First-principles data

With r2SCAN meta-GGA, we obtain for AgZn$_2$BO$_4$ [I$\bar{4}$2m, No. 121] a ρ of 6.27 g/cm3, an energy above the convex hull of competing phases of 45 meV/atom and an E$_{coh}$ per atom of 4.56 eV atom⁻¹.

With r2SCAN+rVV10, we obtain for Sr$_2$(CN$_2$)F$_2$ [P$\bar{3}$m1, No. 164] a ρ of 3.62 g/cm3, an energy above the convex hull of competing phases of 9 meV/atom and an E$_{coh}$ per atom of 5.69 eV atom⁻¹.

With r2SCAN meta-GGA, we obtain for La2CrO6 [C2/c] a ρ of 5.51 g/cm3, an energy above the convex hull of competing phases of -91 meV/atom and an E$_{coh}$ per atom of 6.19 eV atom⁻¹.

Calculations on LaI$_2$F [P6$_3$/mmc, No. 194] with r2SCAN+rVV10 yield a ρ of 5.49 g/cm3, an energy above the convex hull of competing phases of -12 meV/atom and an E$_{coh}$ per atom of 4.73 eV atom⁻¹.

Calculations on La$_3$Pt$_4$Al$_7$ [C2/m, No. 12] with r2SCAN+rVV10 yield a ρ of 8.44 g/cm3, an energy above the convex hull of competing phases of 46 meV/atom, an E$_{coh}$ per atom of 5.52 eV atom⁻¹ and a total density of states (TDOS) at E$_F$ of 0.48 per eV per atom.

When MoSe2 (P63/mmc) is measured, the density is 6.9 g/cm³ and the cohesive energy is 4.55 eV per atom (heats of formation). With r2SCAN+rVV10, we obtain for 3R-MoSe$_2$ a ρ of 6.79 g/cm3, an energy above the convex hull of competing phases of -238 meV/atom and an E$_{coh}$ per atom of 4.53 eV atom⁻¹.

With r2SCAN meta-GGA, we obtain for Sc$_6$Pd$_7$Al$_{16}$ [Fm$\bar{3}$m, No. 225] a ρ of 5.03 g/cm3, an energy above the convex hull of competing phases of 6 meV/atom, an E$_{coh}$ per atom of 4.57 eV atom⁻¹ and a total density of states (TDOS) at E$_F$ of 0.49 per eV per atom.

Calculations on ZnTiF$_6$ [R$\bar{3}$, No. 148] with r2SCAN meta-GGA yield a ρ of 3.66 g/cm3, an energy above the convex hull of competing phases of -48 meV/atom and an E$_{coh}$ per atom of 4.69 eV atom⁻¹.

Calculations on Zr$_4$Pt$_2$N [Fd$\bar{3}$m, No. 227] with r2SCAN meta-GGA yield a ρ of 10.43 g/cm3, an energy above the convex hull of competing phases of 1 meV/atom, an E$_{coh}$ per atom of 6.87 eV atom⁻¹ and a total density of states (TDOS) at E$_F$ of 0.20 per eV per atom.

With HSE06 hybrid DFT, we obtain for PrZrO$_2$N [P2$_1$/c, No. 14] a ρ of 6.68 g/cm3 and an energy above the convex hull of competing phases of 40 meV/atom.

With r2SCAN meta-GGA, we obtain for Mn$_6$Co$_5$In [Cmmm, No. 65] a ρ of 7.93 g/cm3, an energy above the convex hull of competing phases of 59 meV/atom, an E$_{coh}$ per atom of 3.91 eV atom⁻¹ and a total density of states (TDOS) at E$_F$ of 0.29 per eV per atom.

Experiment gives Tl5Te3 (I4/mcm) a density of 9.29 g/cm³ (Cr5B3 type, X-ray density, X-ray diffraction). Calculations on Tl$_5$Te$_3$ [I4/mcm, No. 140] with r2SCAN+rVV10 yield a ρ of 9.20 g/cm3, an energy above the convex hull of competing phases of -12 meV/atom, an E$_{coh}$ per atom of 2.75 eV atom⁻¹ and a total density of states (TDOS) at E$_F$ of 0.31 per eV per atom.

Calculations on CrTi3Te8 [C2/m] with r2SCAN+rVV10 yield a ρ of 6.21 g/cm3, an energy above the convex hull of competing phases of 3 meV/atom, an E$_{coh}$ per atom of 3.93 eV atom⁻¹ and a total density of states (TDOS) at E$_F$ of 0.26 per eV per atom.

Experimentally, Gd2Ge2O7 (phase not stated) has a density of 6.7 g/cm³. Calculations on Gd2Ge2O7 [P1] with r2SCAN meta-GGA yield a ρ of 6.63 g/cm3, an energy above the convex hull of competing phases of 8 meV/atom and an E$_{coh}$ per atom of 6.02 eV atom⁻¹.

Calculations on LaMgAl$_4$ [P6/mmm, No. 191] with r2SCAN meta-GGA yield a ρ of 3.52 g/cm3, an energy above the convex hull of competing phases of 2 meV/atom, an E$_{coh}$ per atom of 3.66 eV atom⁻¹ and a total density of states (TDOS) at E$_F$ of 0.39 per eV per atom.

With r2SCAN meta-GGA, we obtain for Fe7Al [P4/mmm] a ρ of 7.29 g/cm3, an energy above the convex hull of competing phases of 9 meV/atom, an E$_{coh}$ per atom of 4.63 eV atom⁻¹ and a total density of states (TDOS) at E$_F$ of 0.53 per eV per atom.

With r2SCAN meta-GGA, we obtain for Ag$_6$TcF$_{12}$ [R$\bar{3}$, No. 148] a ρ of 5.66 g/cm3, an energy above the convex hull of competing phases of -5 meV/atom, an E$_{coh}$ per atom of 3.36 eV atom⁻¹ and a total density of states (TDOS) at E$_F$ of 0.40 per eV per atom.

Calculations on ZnP4 [P41212] with r2SCAN+rVV10 yield a ρ of 3.47 g/cm3, an energy above the convex hull of competing phases of 36 meV/atom and an E$_{coh}$ per atom of 3.32 eV atom⁻¹.

With r2SCAN meta-GGA, we obtain for Ga$_4$SnO$_8$ [C2/m, No. 12] a ρ of 5.79 g/cm3, an energy above the convex hull of competing phases of 9 meV/atom and an E$_{coh}$ per atom of 4.86 eV atom⁻¹.

Calculations on Y15GaZr16O56 [R-3m] with r2SCAN meta-GGA yield a ρ of 5.42 g/cm3, an energy above the convex hull of competing phases of 85 meV/atom and an E$_{coh}$ per atom of 7.26 eV atom⁻¹.

Calculations on AcNiAl [P2$_1$3, No. 198] with r2SCAN meta-GGA yield a ρ of 7.40 g/cm3, an energy above the convex hull of competing phases of -9 meV/atom, an E$_{coh}$ per atom of 4.39 eV atom⁻¹ and a total density of states (TDOS) at E$_F$ of 0.26 per eV per atom.

With r2SCAN+U, we obtain for W$_7$MoSi$_{16}$O$_{48}$ [C2, No. 5] a ρ of 4.86 g/cm3 and an energy above the convex hull of competing phases of 92 meV/atom.

With r2SCAN meta-GGA, we obtain for ZnAlAsSe [R3m, No. 160] a ρ of 4.49 g/cm3, an energy above the convex hull of competing phases of 0 meV/atom and an E$_{coh}$ per atom of 3.35 eV atom⁻¹.

With r2SCAN meta-GGA, we obtain for LaCoN$_3$ [P2$_1$/m, No. 11] a ρ of 6.06 g/cm3, an energy above the convex hull of competing phases of 234 meV/atom, an E$_{coh}$ per atom of 5.01 eV atom⁻¹ and a total density of states (TDOS) at E$_F$ of 0.39 per eV per atom.